Computed values

Q: What does r2SCAN+rVV10 give for Me2NH on bare W(110) (coverage 0.88 per nm², intact)?
A: The shortest bond from adsorbate N to surface W is 2.31 Å and the largest C-N bond length change, adsorbed minus free molecule is 0.026 Å.